Hg<sub>2</sub>Zn<sub>3</sub>Se<sub>5</sub> (Cm), neutral antisite Hg on the Se sublattice (Hg<sub>Se</sub>) (site 2 of 3), periodic cell with 30 atoms by r2SCAN → calculated largest gap near E<sub>F</sub> 0.757 eV, calculated energy gap between occupied and unoccupied states 0.757 eV
Ga<sub>2</sub>Ge<sub>2</sub>O<sub>7</sub> (C2/m), In substitutional on Ge (In<sub>Ge</sub>), 1 of 6 replaced by HISS (remark: doubtful) → calculated largest gap near E<sub>F</sub> 2.876 eV